Computed values

Task: estimate the HSEsol result for Ca₂SiSe₄ (space group Pnma).
Answer: net moment 0.00 μB/atom

Task: estimate the DFT-r2SCAN result for CdZnGe₂AsP₃ (space group P1).
Answer: volume 21.8 Å³/atom

Q: What does DFT-r2SCAN give for Pt3Ge2Sb (space group P21)?
A: The energy of formation is -0.43 eV/atom.

Q: What does r2SCAN, calibrated give for Cs₂NaSbF₆ (space group Fm-3m)?
A: The isomer shift of ¹²¹Sb is -12.46 mm/s.

Task: estimate the DFT-r2SCAN result for GeClF (space group P2₁3).
Answer: net moment 0.00 μB/atom

Task: estimate the DFT-r2SCAN result for Ti₃WC₄ (space group I4/mmm).
Answer: net moment 0.00 μB/atom

Task: estimate the DFT-HSE06 result for ZnGe₃Si₄As₂ (space group I-4m2).
Answer: calculated band gap 0.70 eV

Task: estimate the DFT-r2SCAN result for TaMo₂S₆ (space group P6₃/mcm).
Answer: logarithmic mean energy of the phonons that couple 21.9 meV, London penetration depth without defects in r2SCAN 105 nm, coherence length without defects in r2SCAN 326 nm, spread of the superconducting gap over the Fermi surface in r2SCAN 45 % and product of λ and the phonons' mean square energy in r2SCAN 312 meV²

Task: estimate the DFT-r2SCAN result for a (12-32) slab of ScTi₂Ru₃ (space group P-3m1).
Answer: surface energy 2.69 J/m2

Q: What does DFT-HSE06 give for NaCoMnGeO₆ (space group P312)?
A: The calculated least direct gap is 4.07 eV.

Task: estimate the phonons alone in r2SCAN, at 300 K result for CaCo2Si2 (space group I4/mmm).
Answer: mean free path of electrons at 300 K in r2SCAN 14.7 nm

Task: estimate the r2SCAN+rVV10 result for Cu₂CdPtO₄ (space group C2/m).
Answer: net moment 0.00 μB/atom

Q: What does DFT-HSE06 give for Be₃Se₂S (space group Cmc2₁)?
A: The net moment is 0.00 μB/atom.

Q: What does Boltzmann equation in r2SCAN give for ZnRh₂Se₄ (space group Fd-3m) (temperature: 300)?
A: The mean lattice thermal conductivity in r2SCAN at 300 K is 14.0 W/(m K), the lattice thermal conductivity in its worst direction at 300 K by the Boltzmann equation in r2SCAN is 14.00 W/(m K), the ratio of the best direction's lattice thermal conductivity to the worst's at 300 K by the Boltzmann equation in r2SCAN is 1.00, the mean width of the phonons, as a share of their frequency, at 300 K by the Boltzmann equation in r2SCAN is 0.70 % and the share of the lattice thermal conductivity that is tunnelling between modes at 300 K by the Boltzmann equation in r2SCAN is 1.79 %.

Task: estimate the DFT-r2SCAN result for the (021) surface of Co2NiPt (space group Cmcm).
Answer: work function 4.61 eV

Task: estimate the r2SCAN+U result for MoBO₃ (space group C2/c) (remark: without scattering by spins).
Answer: lattice thermal conductivity along a at 300 K by the Boltzmann equation in r2SCAN+U 36.49 W/(m K), lattice thermal conductivity along b at 300 K by the Boltzmann equation in r2SCAN+U 31.51 W/(m K), lattice thermal conductivity along c at 300 K by the Boltzmann equation in r2SCAN+U 34.24 W/(m K), lattice thermal conductivity in its best direction at 300 K by the Boltzmann equation in r2SCAN+U 40.04 W/(m K) and mean lattice thermal conductivity with one isotope of each element at 300 K by the Boltzmann equation in r2SCAN+U 37.02 W/(m K)

Task: estimate the DFT-HSE06 result for Rb₂TlGaTe₄ (space group I-42m).
Answer: calculated band gap 1.18 eV

Task: estimate the DFT-r2SCAN result for SrMg₃Hg₂ (space group P6/mmm).
Answer: shear modulus 20 GPa and Young's modulus 52 GPa

As measured, NaTaO3 (Pnma) has a density of 7.127 g/cm³ (single crystal).
Task: estimate the r2SCAN+rVV10 result for NaTaO₃ (space group R3c).
Answer: density 7.13 g/cm³, energy above competing phases -53 meV/atom and cohesive energy 6.54 eV/atom

Q: What does r2SCAN+rVV10 give for Ru₂NbIn (space group Fm-3m)?
A: The density is 10.77 g/cm³, the cohesive energy is 6.08 eV/atom and the states at Fermi level is 0.044 per eV per atom.

Task: estimate the DFT-r2SCAN result for LiLa₂VO₆ (space group P-1).
Answer: bulk modulus 103 GPa

Q: What does r2SCAN+U give for Fe2Pt2O7 (space group P21/c)?
A: The energy of formation is -1.15 eV/atom.

Experiment gives FeSbTe (P21/c) a density of 7.97 g/cm³ (arsenopyrite type, 298 K, X-ray density).
Task: estimate the DFT-r2SCAN result for FeSbTe (space group P2₁/c).
Answer: density 7.91 g/cm³, energy above competing phases 82 meV/atom, cohesive energy 3.17 eV/atom and states at Fermi level 0.13 per eV per atom

Task: estimate the DFT-r2SCAN result for Ac3Sb2S2 (space group I213).
Answer: root-mean-square Fermi velocity 3.49 10⁵ m/s, plasma frequency along a 2.18 eV, plasma frequency along b 2.18 eV and plasma frequency along c 2.18 eV

Q: What does the bands' velocities (r2SCAN, with PBEsol's spin-orbit correction) give for Sc₃BiAs₂ (space group P-3m1) (spin-orbit: if heavy)?
A: The plasma energy in r2SCAN is 2.57 eV.

Task: estimate the r2SCAN+rVV10 result for BaSr₂V₂O₈ (space group R-3m).
Answer: net moment 0.00 μB/atom

Task: estimate the DFT-r2SCAN result for rutile PtO₂.
Answer: net moment 0.00 μB/atom

Q: What does DFT-PBEsol give for Nb₂BSe (space group P6₃/mmc)?
A: The energy of formation is -0.81 eV/atom.

Q: What does perturbation theory (r2SCAN+U) give for Hg2Ni3O8 (space group C2/m) (temperature: 900, bands: hse06, carriers: electrons, doping: 19)?
A: The electronic permittivity, as AMSET was given it is 10.5.

Task: estimate the r2SCAN+rVV10 result for Cs2Cd2Te3 (space group I4/m).
Answer: density 4.50 g/cm³, energy above competing phases 151 meV/atom and cohesive energy 2.47 eV/atom

Q: What does r2SCAN+rVV10 give for a (130) slab of Tl₂PdAs₄Se₆S₂ (space group C2/m)?
A: The surface energy is 0.32 J/m2.

Task: estimate the DFT-HSE06 result for HoNb₃O₆ (space group P6₃22) (remark: 4f levels left out).
Answer: calculated band gap 2.19 eV